Calculated properties

r²SCAN+rVV10 predicts that anti-K2NiF4-type Ca4Bi2O has a quadrupole coupling size (O) of 1.83 MHz and a highest NQR line (O) of 0.549 MHz.

r2SCAN gives ScHfFeRu (P4mm) a quadrupole coupling size (Ru) of 21.3 MHz and a highest NQR line (Ru) of 6.39 MHz.

r²SCAN+rVV10 predicts that Br1 Cl1 Ga2 Te2 (Cm) has a quadrupole coupling size (Cl) of 36.7 MHz and a highest NQR line (Cl) of 18.4 MHz.

r2SCAN predicts that La4CoGa (C2/c) has a quadrupole coupling size (Ga) of 20.9 MHz and a highest NQR line (Ga) of 10.7 MHz.

r²SCAN+rVV10 predicts that Ac2 Li1 Rb1 S4 (Cmcm) has a quadrupole coupling size (Li) of 0.039 MHz, a highest NQR line (Li) of 0.020 MHz, a field gradient Vzz (Ac) of 7.33 ×10²¹ V/m² and a field gradient's asymmetry (Ac) of 0.34.

r2SCAN gives CaZrPt2As2 (P63/mmc) a quadrupole coupling size (Zr) of 13.4 MHz, a highest NQR line (Zr) of 4.02 MHz, a field gradient Vzz (As) of -7.41 ×10²¹ V/m², a field gradient's asymmetry (As) of 0.00, a quadrupole coupling size (As) of 55.7 MHz and a highest NQR line (As) of 27.9 MHz.

r2SCAN predicts that La2Rh4GeSb3 (P-4m2) has a quadrupole coupling size (Ge) of 37.9 MHz and a highest NQR line (Ge) of 6.32 MHz.

r2SCAN predicts that B2 Ga1 Hf2 Rh5 (P4/mbm) has a quadrupole coupling size (Ga) of 7.95 MHz, a highest NQR line (Ga) of 3.97 MHz, a field gradient Vzz (B) of -0.43 ×10²¹ V/m², a field gradient's asymmetry (B) of 0.20, a quadrupole coupling size (B) of 0.418 MHz and a highest NQR line (B) of 0.210 MHz.

r2SCAN predicts that Eu1 In1 N1 (P4/nmm) has a quadrupole coupling size (N) of 1.86 MHz and a highest NQR line (N) of 1.39 MHz.

r²SCAN+rVV10 gives Cl1 I4 In5 (I4) a quadrupole coupling size (Cl) of 8.73 MHz and a highest NQR line (Cl) of 4.37 MHz.

r²SCAN+rVV10 predicts that Ag1 Ba2 I2 S2 (I4/mmm) has a quadrupole coupling size (I) of 17.8 MHz and a highest NQR line (I) of 5.35 MHz.

r2SCAN predicts that Au8 Ga1 In2 (Immm) has a quadrupole coupling size (Ga) of 33.2 MHz and a highest NQR line (Ga) of 17.5 MHz.

r2SCAN gives BaMnN2 (Cmce) a quadrupole coupling size (Mn) of 8.62 MHz and a highest NQR line (Mn) of 2.41 MHz.

r²SCAN+rVV10 gives Zr2BBr2 (R-3m) a quadrupole coupling size (B) of 0.060 MHz, a highest NQR line (B) of 0.030 MHz, a field gradient Vzz (Br) of 4.98 ×10²¹ V/m², a field gradient's asymmetry (Br) of 0.00, a quadrupole coupling size (Br) of 37.2 MHz and a highest NQR line (Br) of 18.6 MHz.

r²SCAN+rVV10 predicts that Cs2ZnTiSe4 (Fddd) has a quadrupole coupling size (Zn) of 6.63 MHz, a highest NQR line (Zn) of 1.99 MHz, a field gradient Vzz (Ti) of -0.51 ×10²¹ V/m², a field gradient's asymmetry (Ti) of 0.14, a quadrupole coupling size (Ti) of 3.06 MHz and a highest NQR line (Ti) of 0.656 MHz.

r2SCAN gives Al1 Na1 P2 S6 (Fdd2) a quadrupole coupling size (Al) of 1.05 MHz, a highest NQR line (Al) of 0.296 MHz, a field gradient Vzz (P) of -0.42 ×10²¹ V/m² and a field gradient's asymmetry (P) of 0.36.